Relaxed structures from a DFT study of Ru on Si's site at the perfect 60° dislocation in Si (Fd-3m)

They can include metastable forms and reference structures, such as a clean host or a free molecule. Learned potentials proposed many of the starting structures, and made any amorphous part.

The defect in the dipole's cell (RuSi575), relaxed in r2SCAN:
576
Lattice="18.2425 -18.9558 -1.0481 21.6862 18.9558 0.6063 0 0 15.3992" pbc="T T T"
Si 23.828 -0.393 -0.203
Si 25.965 0.456 -0.196
Si 17.627 -2.76 -0.066
Si 19.814 -16.204 0.02
Si 22.102 -15.403 0.029
Si 20.053 -6.717 0.05
Si 22.264 -5.917 0.045
Si 15.477 -3.596 0.006
Si 22.111 -3.553 -0.043
Si 24.317 -2.724 -0.027
Si 15.463 -15.425 0.092
Si 15.633 -13.073 0.15
Si 22.272 -13.033 0.075
Si 24.546 -12.269 0.112
Si 17.842 -12.248 0.098
Si 17.893 -9.887 0.112
Si 24.594 -9.873 0.107
Si 20.104 -9.081 0.084
Si 13.498 -6.833 0.15
Si 26.84 -6.646 0.113
Si 15.641 -5.949 0.089
Si 29.071 -3.316 0.125
Si 11.295 -3.176 0.145
Si 13.538 -9.152 0.182
Si 26.848 -9.072 0.163
Si 29.09 -5.766 0.173
Si 11.339 -9.892 0.35
Si 10.887 -0.928 0.333
Si 31.483 -2.665 0.365
Si 9.127 -6.144 0.486
Si 38.767 -0.425 0.532
Si 6.912 -6.788 0.607
Si 9.141 -3.858 0.591
Si 32.032 -0.342 0.583
Si 34.371 0.45 0.616
Ru 29.647 0.474 0.731
Si 4.984 -2.751 0.76
Si 34.912 2.768 0.767
Si 30.807 3.815 0.926
Si 33.022 6.755 0.895
Si 5.424 -0.414 0.976
Si 7.7 0.309 1.044
Si 1.125 0.409 0.985
Si 30.807 6.107 1.017
Si 8.396 2.618 1.135
Si 28.601 9.862 1.141
Si 28.835 2.668 1.167
Si 10.84 3.29 1.339
Si 10.841 5.744 1.293
Si 26.474 6.761 1.307
Si 13.086 9.061 1.31
Si 26.416 9.092 1.292
Si 24.304 13.054 1.35
Si 24.487 3.567 1.447
Si 17.68 5.912 1.424
Si 24.315 5.918 1.376
Si 13.094 6.634 1.354
Si 19.893 6.707 1.42
Si 19.839 9.071 1.397
Si 15.342 9.862 1.373
Si 22.052 9.872 1.371
Si 22.096 12.231 1.398
Si 15.386 12.258 1.377
Si 17.659 13.022 1.419
Si 24.453 15.408 1.425
Si 15.624 2.726 1.486
Si 22.328 2.747 1.516
Si 17.834 3.546 1.501
Si 17.817 15.392 1.476
Si 20.105 16.186 1.486
Si 27.511 -0.114 1.589
Si 13.974 -0.457 1.671
Si 20.545 -0.409 1.713
Si 16.114 0.389 1.654
Si 22.724 0.405 1.71
Si 18.761 -3.563 1.875
Si 25.585 -3.434 1.924
Si 14.375 -2.807 1.925
Si 20.945 -2.755 1.859
Si 16.514 -16.234 1.987
Si 18.754 -15.397 1.957
Si 18.933 -13.034 2.011
Si 21.173 -12.23 2.001
Si 21.229 -9.858 2.008
Si 16.802 -9.089 2.042
Si 23.469 -9.061 2.021
Si 16.742 -6.737 2.014
Si 23.44 -6.674 1.98
Si 18.926 -5.922 1.966
Si 25.679 -5.838 2.012
Si 12.361 -3.905 2.049
Si 27.846 -2.506 1.975
Si 14.586 -12.246 2.085
Si 14.618 -9.912 2.105
Si 27.974 -9.918 2.106
Si 30.226 -6.615 2.13
Si 12.433 -6.188 2.127
Si 32.515 -5.876 2.25
Si 10.236 -9.168 2.311
Si 32.627 -3.486 2.3
Si 10.229 -6.867 2.371
Si 34.973 -2.755 2.361
Si 35.461 -0.42 2.476
Si 37.743 0.387 2.472
Si 5.863 -5.967 2.554
Si 8.119 -2.953 2.551
Si 31.088 0.787 2.561
Si 5.932 -3.64 2.653
Si 33.973 3.645 2.732
Si 10.839 -0.896 2.778
Si 31.768 3.005 2.847
Si 34.068 5.969 2.801
Si 2.173 -0.403 2.909
Si 4.464 0.404 2.944
Si 8.56 -0.67 2.964
Si 4.947 2.741 3
Si 29.724 6.82 2.977
Si 29.697 9.123 3.038
Si 7.295 3.465 3.062
Si 7.419 5.857 3.093
Si 27.767 3.521 3.168
Si 27.612 5.895 3.158
Si 9.708 6.601 3.194
Si 11.963 9.906 3.216
Si 25.323 9.906 3.208
Si 12.148 2.625 3.318
Si 14.287 5.878 3.299
Si 21.017 5.913 3.347
Si 16.522 6.692 3.336
Si 23.205 6.717 3.297
Si 16.482 9.073 3.306
Si 23.144 9.072 3.285
Si 18.721 9.86 3.321
Si 18.77 12.229 3.339
Si 25.35 12.239 3.256
Si 21.011 13.026 3.333
Si 19.001 2.749 3.444
Si 25.612 2.772 3.374
Si 14.396 3.495 3.375
Si 21.187 3.555 3.42
Si 21.18 15.388 3.398
Si 23.425 16.213 3.377
Si 12.687 0.306 3.498
Si 26.217 0.469 3.545
Si 17.224 -0.42 3.621
Si 24.008 -0.379 3.617
Si 19.389 0.402 3.606
Si 22.123 -3.543 3.801
Si 17.637 -2.763 3.789
Si 24.341 -2.727 3.816
Si 19.816 -16.201 3.871
Si 15.486 -15.421 3.93
Si 22.1 -15.394 3.877
Si 22.273 -13.027 3.924
Si 17.85 -12.245 3.946
Si 20.108 -9.077 3.931
Si 20.059 -6.712 3.894
Si 15.643 -5.951 3.944
Si 22.272 -5.911 3.89
Si 15.49 -3.597 3.85
Si 11.216 -2.997 3.858
Si 15.641 -13.067 3.988
Si 24.547 -12.262 3.958
Si 17.897 -9.884 3.96
Si 24.597 -9.866 3.954
Si 26.852 -9.064 4.009
Si 26.848 -6.633 3.96
Si 29.097 -5.742 4.023
Si 29.1 -3.284 3.964
Si 13.548 -9.173 4.063
Si 13.514 -6.863 4.055
Si 11.342 -9.891 4.208
Si 31.519 -2.626 4.218
Si 9.134 -6.1 4.322
Si 32.138 -0.301 4.322
Si 6.92 -6.762 4.447
Si 9.131 -3.8 4.414
Si 38.781 -0.43 4.386
Si 34.451 0.424 4.405
Si 5.006 -2.751 4.626
Si 34.952 2.75 4.603
Si 1.115 0.414 4.83
Si 30.795 3.832 4.824
Si 33.021 6.76 4.758
Si 5.52 -0.425 4.867
Si 30.803 6.12 4.886
Si 7.867 0.289 4.981
Si 8.428 2.624 4.995
Si 28.602 9.885 4.982
Si 10.847 5.749 5.147
Si 26.471 6.773 5.052
Si 26.417 9.102 5.089
Si 10.855 3.298 5.197
Si 24.317 5.927 5.21
Si 13.099 6.638 5.205
Si 13.089 9.064 5.162
Si 19.838 9.072 5.246
Si 15.345 9.863 5.224
Si 22.053 9.873 5.217
Si 22.096 12.234 5.248
Si 15.39 12.257 5.23
Si 24.309 13.051 5.204
Si 15.613 2.727 5.331
Si 22.324 2.75 5.348
Si 28.718 2.944 5.254
Si 17.83 3.542 5.348
Si 24.477 3.575 5.278
Si 17.677 5.91 5.274
Si 19.892 6.706 5.268
Si 17.663 13.019 5.269
Si 17.824 15.386 5.327
Si 24.466 15.409 5.286
Si 20.107 16.184 5.335
Si 13.841 -0.5 5.493
Si 20.582 -0.408 5.524
Si 16.007 0.378 5.486
Si 22.76 0.41 5.49
Si 27.273 -0.313 5.618
Si 18.768 -3.565 5.725
Si 20.952 -2.756 5.704
Si 16.517 -16.232 5.838
Si 18.756 -15.402 5.812
Si 23.422 -6.699 5.83
Si 18.936 -5.923 5.815
Si 12.29 -3.732 5.812
Si 25.55 -3.5 5.778
Si 14.377 -2.808 5.761
Si 27.798 -2.63 5.841
Si 18.931 -13.04 5.862
Si 14.602 -12.266 5.937
Si 21.17 -12.238 5.853
Si 21.221 -9.869 5.858
Si 16.807 -9.089 5.892
Si 23.46 -9.08 5.871
Si 16.752 -6.734 5.863
Si 12.386 -6.057 5.943
Si 25.656 -5.883 5.866
Si 14.635 -9.94 5.963
Si 27.975 -9.911 5.955
Si 30.229 -6.606 5.979
Si 32.518 -5.869 6.101
Si 32.64 -3.479 6.146
Si 10.24 -9.137 6.154
Si 10.221 -6.835 6.212
Si 34.984 -2.756 6.213
Si 35.479 -0.424 6.316
Si 37.755 0.386 6.325
Si 31.399 0.663 6.308
Si 5.88 -5.961 6.408
Si 8.179 -2.952 6.423
Si 29.113 0.875 6.396
Si 5.975 -3.631 6.516
Si 34.009 3.639 6.562
Si 34.082 5.963 6.647
Si 2.147 -0.401 6.746
Si 31.825 2.951 6.662
Si 4.421 0.414 6.757
Si 4.945 2.745 6.843
Si 29.705 6.867 6.828
Si 8.757 -0.726 6.921
Si 7.294 3.48 6.902
Si 7.418 5.868 6.938
Si 29.699 9.163 6.885
Si 27.508 6.155 7.022
Si 9.708 6.608 7.042
Si 25.34 9.879 7.049
Si 27.572 3.872 7.054
Si 23.211 6.724 7.139
Si 23.148 9.077 7.131
Si 11.964 9.913 7.065
Si 25.367 12.223 7.101
Si 12.152 2.595 7.176
Si 25.557 2.788 7.219
Si 14.395 3.485 7.228
Si 14.285 5.871 7.152
Si 21.024 5.913 7.192
Si 16.52 6.69 7.188
Si 16.481 9.071 7.158
Si 18.72 9.859 7.173
Si 18.767 12.228 7.193
Si 21.007 13.024 7.184
Si 23.41 16.213 7.223
Si 19.002 2.749 7.288
Si 21.189 3.553 7.263
Si 21.17 15.386 7.25
Si 17.226 -0.416 7.426
Si 12.748 0.28 7.421
Si 19.405 0.401 7.419
Si 25.969 0.44 7.445
Si 23.828 -0.4 7.477
Si 17.629 -2.758 7.63
Si 19.822 -16.206 7.726
Si 22.107 -15.404 7.731
Si 20.051 -6.719 7.747
Si 22.263 -5.922 7.741
Si 15.479 -3.593 7.703
Si 22.108 -3.557 7.652
Si 24.316 -2.736 7.663
Si 15.484 -15.429 7.786
Si 15.641 -13.077 7.847
Si 22.274 -13.034 7.776
Si 24.548 -12.269 7.812
Si 17.847 -12.248 7.797
Si 17.894 -9.888 7.811
Si 24.595 -9.874 7.806
Si 20.104 -9.083 7.782
Si 13.501 -6.825 7.848
Si 26.843 -6.646 7.814
Si 15.644 -5.945 7.787
Si 29.091 -3.302 7.83
Si 11.294 -3.173 7.844
Si 13.544 -9.143 7.881
Si 26.851 -9.072 7.862
Si 29.095 -5.755 7.881
Si 11.344 -9.871 8.049
Si 10.885 -0.924 8.032
Si 31.528 -2.631 8.068
Si 9.126 -6.137 8.187
Si 32.217 -0.324 8.231
Si 6.91 -6.777 8.308
Si 9.14 -3.853 8.291
Si 38.773 -0.427 8.258
Si 34.489 0.402 8.269
Si 4.981 -2.752 8.461
Si 34.952 2.737 8.451
Si 30.798 3.853 8.609
Si 33.029 6.78 8.591
Si 5.417 -0.414 8.679
Si 7.696 0.308 8.745
Si 1.129 0.407 8.7
Si 30.815 6.138 8.706
Si 29.034 0.917 8.845
Si 8.394 2.618 8.835
Si 28.594 9.876 8.844
Si 28.635 3.167 8.964
Si 10.84 3.29 9.038
Si 10.841 5.745 8.992
Si 26.434 6.82 8.993
Si 13.087 9.063 9.01
Si 26.397 9.134 8.987
Si 24.309 13.042 9.045
Si 24.448 3.584 9.133
Si 17.684 5.913 9.121
Si 24.294 5.936 9.071
Si 13.095 6.636 9.053
Si 19.897 6.708 9.115
Si 19.841 9.072 9.095
Si 15.344 9.865 9.076
Si 22.055 9.873 9.066
Si 22.096 12.232 9.096
Si 15.386 12.261 9.084
Si 17.661 13.022 9.125
Si 24.452 15.4 9.124
Si 15.627 2.727 9.183
Si 22.3 2.749 9.21
Si 17.838 3.547 9.197
Si 17.82 15.391 9.189
Si 20.107 16.185 9.194
Si 16.119 0.39 9.348
Si 13.978 -0.455 9.366
Si 20.524 -0.414 9.396
Si 27.165 -0.296 9.409
Si 22.693 0.405 9.383
Si 18.755 -3.567 9.572
Si 25.535 -3.497 9.626
Si 14.377 -2.804 9.623
Si 20.938 -2.759 9.553
Si 16.517 -16.239 9.69
Si 18.755 -15.402 9.66
Si 18.929 -13.04 9.711
Si 21.168 -12.238 9.702
Si 21.22 -9.87 9.707
Si 16.798 -9.095 9.74
Si 23.457 -9.08 9.72
Si 16.739 -6.741 9.712
Si 23.418 -6.7 9.679
Si 18.923 -5.927 9.664
Si 25.651 -5.882 9.714
Si 12.363 -3.9 9.748
Si 27.773 -2.606 9.682
Si 14.58 -12.257 9.777
Si 14.614 -9.92 9.802
Si 27.973 -9.921 9.807
Si 30.224 -6.619 9.833
Si 12.436 -6.182 9.826
Si 10.238 -9.155 10.01
Si 32.51 -5.872 9.959
Si 32.616 -3.48 10.01
Si 31.121 0.719 10.031
Si 10.23 -6.856 10.071
Si 34.962 -2.756 10.074
Si 35.434 -0.42 10.214
Si 37.724 0.385 10.201
Si 5.863 -5.965 10.258
Si 8.12 -2.951 10.252
Si 5.933 -3.638 10.355
Si 33.956 3.621 10.384
Si 10.842 -0.894 10.477
Si 31.753 2.941 10.476
Si 34.06 5.951 10.485
Si 2.168 -0.407 10.623
Si 8.562 -0.669 10.664
Si 4.461 0.402 10.651
Si 4.946 2.739 10.705
Si 29.718 6.837 10.674
Si 29.699 9.138 10.737
Si 7.295 3.463 10.764
Si 7.418 5.855 10.794
Si 27.543 6.072 10.902
Si 9.708 6.598 10.894
Si 11.962 9.902 10.917
Si 25.32 9.909 10.927
Si 12.15 2.625 11.017
Si 27.608 3.757 10.958
Si 14.29 5.877 10.998
Si 21.012 5.916 11.049
Si 16.526 6.69 11.036
Si 23.196 6.726 11.001
Si 16.485 9.071 11.007
Si 23.14 9.079 10.987
Si 18.724 9.859 11.024
Si 18.771 12.229 11.045
Si 25.349 12.24 10.964
Si 21.013 13.025 11.037
Si 18.995 2.749 11.146
Si 25.535 2.803 11.075
Si 14.4 3.494 11.074
Si 21.178 3.558 11.126
Si 21.179 15.387 11.107
Si 23.426 16.207 11.081
Si 12.692 0.306 11.197
Si 17.223 -0.421 11.319
Si 23.872 -0.395 11.33
Si 19.386 0.402 11.304
Si 26.018 0.486 11.299
Si 15.49 -3.598 11.55
Si 22.101 -3.555 11.502
Si 17.637 -2.764 11.489
Si 24.312 -2.736 11.516
Si 19.809 -16.203 11.576
Si 15.464 -15.429 11.617
Si 22.095 -15.398 11.581
Si 22.268 -13.031 11.625
Si 17.84 -12.251 11.644
Si 20.101 -9.084 11.631
Si 20.049 -6.719 11.595
Si 15.644 -5.952 11.643
Si 22.261 -5.922 11.59
Si 11.218 -2.995 11.559
Si 15.63 -13.074 11.684
Si 24.542 -12.268 11.659
Si 17.89 -9.89 11.659
Si 24.59 -9.876 11.654
Si 26.845 -9.078 11.711
Si 26.83 -6.653 11.663
Si 29.078 -5.768 11.727
Si 29.051 -3.32 11.673
Si 13.549 -9.174 11.76
Si 13.515 -6.864 11.753
Si 11.343 -9.893 11.902
Si 31.455 -2.638 11.92
Si 9.136 -6.098 12.025
Si 31.9 -0.28 12.037
Si 6.923 -6.761 12.15
Si 9.133 -3.799 12.115
Si 38.754 -0.428 12.112
Si 34.299 0.432 12.107
Si 5.009 -2.751 12.329
Si 34.92 2.741 12.278
Si 33.025 6.757 12.443
Si 1.099 0.413 12.543
Si 30.83 3.813 12.477
Si 5.526 -0.426 12.568
Si 30.811 6.106 12.562
Si 7.871 0.288 12.681
Si 8.43 2.624 12.696
Si 28.604 9.885 12.689
Si 10.848 5.747 12.846
Si 26.451 6.81 12.838
Si 26.41 9.131 12.832
Si 28.712 3.04 12.861
Si 10.857 3.297 12.897
Si 24.302 5.943 12.922
Si 13.1 6.634 12.904
Si 13.089 9.059 12.86
Si 19.839 9.069 12.949
Si 15.345 9.859 12.924
Si 22.053 9.871 12.924
Si 15.388 12.253 12.931
Si 24.31 13.049 12.913
Si 15.613 2.726 13.033
Si 24.453 3.594 13.001
Si 17.677 5.908 12.976
Si 19.892 6.704 12.974
Si 22.098 12.232 12.951
Si 17.66 13.02 12.974
Si 17.813 15.39 13.038
Si 24.469 15.406 12.99
Si 20.098 16.184 13.042
Si 22.307 2.754 13.063
Si 17.83 3.54 13.053
Si 13.843 -0.502 13.193
Si 20.551 -0.41 13.242
Si 16.011 0.377 13.189
Si 22.713 0.412 13.226
Si 27.107 -0.329 13.281
Si 18.763 -3.567 13.428
Si 20.945 -2.756 13.41
Si 16.483 -16.232 13.537
Si 18.735 -15.405 13.51
Si 23.414 -6.702 13.531
Si 18.933 -5.925 13.517
Si 12.29 -3.736 13.512
Si 25.527 -3.501 13.479
Si 14.377 -2.81 13.462
Si 27.767 -2.626 13.542
Si 18.92 -13.043 13.562
Si 14.6 -12.263 13.634
Si 21.162 -12.241 13.553
Si 21.216 -9.872 13.558
Si 16.806 -9.09 13.592
Si 23.455 -9.083 13.571
Si 16.75 -6.736 13.564
Si 12.386 -6.062 13.643
Si 25.647 -5.886 13.566
Si 14.634 -9.939 13.663
Si 27.972 -9.917 13.656
Si 30.223 -6.621 13.677
Si 32.508 -5.875 13.795
Si 32.611 -3.482 13.839
Si 10.242 -9.149 13.853
Si 10.221 -6.845 13.911
Si 34.949 -2.749 13.917
Si 35.345 -0.399 14.031
Si 37.677 0.393 14.035
Si 28.846 0.99 13.969
Si 5.881 -5.963 14.111
Si 8.182 -2.953 14.125
Si 31.243 0.758 14.097
Si 5.978 -3.632 14.218
Si 34.02 3.647 14.238
Si 34.081 5.968 14.341
Si 2.154 -0.401 14.443
Si 31.833 3.001 14.363
Si 4.426 0.415 14.455
Si 4.946 2.745 14.543
Si 29.724 6.84 14.524
Si 8.761 -0.728 14.621
Si 7.295 3.479 14.603
Si 7.417 5.866 14.639
Si 29.703 9.141 14.581
Si 27.552 6.07 14.748
Si 9.707 6.605 14.742
Si 27.664 3.756 14.844
Si 23.148 9.076 14.84
Si 11.962 9.902 14.764
Si 25.337 9.889 14.782
Si 25.366 12.23 14.817
Si 12.151 2.593 14.877
Si 25.577 2.789 14.909
Si 14.394 3.483 14.929
Si 14.284 5.869 14.852
Si 21.022 5.912 14.901
Si 16.519 6.686 14.888
Si 23.209 6.723 14.858
Si 16.48 9.067 14.857
Si 18.719 9.856 14.873
Si 18.768 12.225 14.892
Si 21.008 13.022 14.885
Si 21.173 15.383 14.949
Si 23.412 16.215 14.922
Si 19.001 2.748 14.997
Si 21.187 3.553 14.981
Si 17.222 -0.418 15.137
Si 12.749 0.278 15.122
Si 19.399 0.4 15.14
